DFT results

With optB88-vdW on rev-vdW-DF2 geometries, we obtain for an ordered monolayer of the carboxylic acid C8H8O2 (R-COOH → RCOO* + ½ H2, R = benzyl) on clean Ta(110) (5.21 molecules per nm², 2 per cell) (remark: this kind of calculation missed its lab check; such changes were mostly too negative; noisy by about 0.05 eV; a carboxylate has bent over, and binds through its carbon too) a work-function modification Δϕ due to the coating of -1.04 eV.
With HSE06, we obtain for substitutional As on the Ga site near the interface of Al2O3 on In0.5Ga0.5As(110) (9.1 Å into the In0.5Ga0.5As from interface 2, the lower (110) face of In0.5Ga0.5As against Al2O3, at a site bonded to 4 As) (remark: one site in one model) a M_tot (spin) for charge state 0 of 0.00 μ_B, a shortest bond distance from the As atom, to a neighboring As, charge state 0 of 2.567 Å and an atomic charge of As in the intrinsic atomic orbital basis, charge state 0 of 0.21 e.
Calculations on diffusion of Zr along the fcc Cu Σ5 (310)[001] symmetric tilt GB with RPBE (remark: the same calculation in r2SCAN missed its lab check) yield an Em(Zr_Cu–V_Cu) along [001] of 1.42 eV, an Em(Zr_Cu–V_Cu) along [1-30] of 1.69 eV and an Em of the Zr interstitial/interstitialcy along [1-30] of 1.76 eV.
Calculations on the vacancy-Ga pair (V_Mg–Ga_Mg) in magnesium oxide (charge +1, spin 1, about C2v symmetry, nucleus: Mg with 6 O at 2.01 to 2.23 Å, 2.23 Å from the atom with the most spin, mean of 2 alike) with HSE06 (remark: the isotropic part lacks core polarization) yield an isotropic HFCC of magnesium-25 of 2.82 MHz and a ²⁵Mg axial hyperfine parameter b (A∥ = a + 2b) of -0.42 MHz.
Calculations on a Ga atom (bonded to 5 O; 2.76 Å from the defect) at an O vacancy (charge 0; the missing O was bonded to 2 In and 2 Ga; nearest metals Ga at 1.6 Å, In at 1.8 Å, In at 2.5 Å, Ga at 2.8 Å and Zn at 2.9 Å) in amorphous InGaZnO_x (In/Ga/Zn molar ratio 2/3/1) with r2SCAN (remark: not checked against measurements; a learned potential made the glass; with the core hole its sign may differ) yield an initial-state gallium 1s core-electron binding energy minus its mean value in the film without defects of 0.56 eV and a change in the atom's initial-state Ga 1s binding energy on introducing the defect of 0.44 eV.
Calculations on the Ti-Al pair (Ti_Hf–Al_Hf) in baddeleyite-type hafnium oxide (charge 0, spin 1/2, about C1 symmetry, nucleus: O with 1 Ti at 1.89 Å and 2 Hf at 2.12 to 2.21 Å, 2.65 Å from the atom with the most spin) with HSE06 (remark: a lower, rearranged state exists) yield a ¹⁷O principal hyperfine coupling constant (smallest in magnitude) of -2.04 MHz, a ¹⁷O A-tensor eigenvalue of intermediate magnitude of -2.46 MHz, an oxygen-17 hyperfine interaction tensor eigenvalue farthest from zero of -24.6 MHz and a core-polarisation term of the isotropic ¹⁷O HFCC of 6.26 MHz.
With rev-vdW-DF2//r²SCAN+rVV10, we obtain for the removal of one surface atom as SiCl3(g) on 4H-SiC(11-20) with 11.2 HCl nm⁻² adsorbed on the initially clean surface (1.07 nm² cell) (remark: not checked against measurements; a rebuilt layer, which a real surface needn't reach; an upper bound) a removal energy at the easiest site found, with any ligands taken from the surface of 3.82 eV.
With r2SCAN, we obtain for Cl migration by the interstitial mechanism in NbN (P-6m2) (at rest Cl takes a site of N and pushes that atom out) (remark: not checked against measurements; the small cell strains the interstitial, raising its energy; the small cell strains the saddle, raising its energy; a lower path may have been missed; reaching this path from the most stable site may cost more) an activation energy for migration along [001] neglecting zero-point energy of 3.64 eV and a ZPE-corrected diffusion barrier along [001] of 3.63 eV.
Calculations on an O atom (bonded to 2 In and 2 Zn; 3.37 Å from the defect) at interstitial H (charge +1; as a hydroxyl; nearest metals Zn at 2.3 Å, In at 2.6 Å, In at 2.7 Å, In at 2.7 Å and In at 2.8 Å) in a-In-Zn-O (cation ratio In:Zn = 2:1) with LAK on r²SCAN geometries (remark: such values missed their lab check; a learned potential made the glass; the structure isn't a minimum in HSE06) yield a ¹⁷O quadrupole coupling C_Q (eQV_zz/h) of -2.01 MHz.
With r2SCAN, we obtain for an In atom (neighbours O at 2.12, 2.13, 2.13 and 2.15 Å; H at 1.95 Å; nearest metal In at 3.33 Å; 1.95 Å from the defect) at an O vacancy holding one H (charge +1; as H on metal; the missing O was bonded to 4 In; nearest metals In at 2.1 Å, In at 2.1 Å, In at 2.5 Å, In at 2.9 Å and Zn at 3.7 Å) in amorphous InGaZnO_x (In/Ga/Zn molar ratio 10/1/1) (remark: such values missed their lab check, which had only other elements; a learned potential made the glass) a C_Q(¹¹⁵In) of 243 MHz and an asymmetry parameter η of the electric field gradient tensor of 0.56.
Calculations on adsorbed H2 on a molybdenum (321) surface already covered with 1.8 ethylbenzene molecules per square nanometer (1.67 nm² cell, PhEt: ethylbenzene) with optB88-vdW//rev-vdW-DF2 (remark: the same calculation in rev-vdW-DF2 missed its lab check on clean surfaces; it may split as it lands) yield an adsorbate binding energy (negative = attractive) of -0.27 eV.
With PW6B95-D3(BJ)//ωB97X-D3(BJ), we obtain for the product complex of the gas-phase silylation Ru(acac)2(CO)2 + SiH2Cl2 → Ru(SiHCl2)(acac)(CO)2 + Hacac (singlet; Hacac: acetylacetone (enol), acac: acetylacetonate) (remark: not checked against measurements) an enthalpy relative to the separated reactants at 298 K of -73.6 kJ/mol.
Calculations on the elementary step CoH(PF3)4* → CoH(PF3)3* + PF3* on CoSi(100) (Co/Si termination) precovered with 3.8 I per nm² (1.56 nm² cell) with RPBE//rev-vdW-DF2 (remark: the search may have missed a lower arrangement of the layer; the reactant is unbound in this method, so this means little) yield an Ea from the adsorbed reactant of 2.60 eV.
With r2SCAN, we obtain for a Zn atom (with a share of the trapped electrons; neighbours O at 2.01 and 2.04 Å; H at 1.77 Å; nearest metal Ga at 2.41 Å; 1.25 Å from the defect) at an O vacancy with one H 2.3 Å away (charge -1; as H on metal; the missing O was bonded to 1 Ga and 3 Zn; the metals nearest to the vacant site are Zn at 1.3 Å, Ga at 1.5 Å, Zn at 2.0 Å, Zn at 2.4 Å and Zn at 3.5 Å) in a-Ga-Zn-O (cation ratio Ga:Zn = 1:5) (remark: not checked against measurements; a learned potential made the glass; metals trap two of the electrons, and in HSE06 such forms are almost never as stable as charge +1; without the cell's charged background, about 0.2 eV higher per unit of positive charge; with the core hole its sign may differ) an initial-state zinc 1s core-electron binding energy minus its mean value in the film without defects of 1.15 eV and a change in the atom's initial-state Zn 1s binding energy on introducing the defect of 1.27 eV.
Calculations on an In atom (bonded to 6 O; 3.42 Å from the defect) at an O vacancy (charge +2; the missing O was bonded to 1 In and 2 Ga; nearest metals Ga at 2.1 Å, Ga at 2.2 Å, In at 2.8 Å, In at 3.4 Å and In at 3.5 Å) in amorphous InGaZnO_x (In/Ga/Zn molar ratio 3/1/1) with LAK on r²SCAN geometries (remark: such values missed their lab check, which had only other elements; a learned potential made the glass) yield a C_Q(¹¹⁵In) of -296 MHz.
Calculations on Ga vacancy near the interface of coherently strained In0.5Ga0.5As on InP(001) (5.2 Å into the In0.5Ga0.5As from interface 1, at a site bonded to 4 As) with HSE06 (remark: one site in one model) yield a M_tot (spin) for charge state -2 of 1 μ_B, a d_min(As–As) across the vacancy, q = -2 of 3.45 Å and a maximum Hirshfeld spin moment on a single atom (As), charge state -2 of 0.26 μ_B.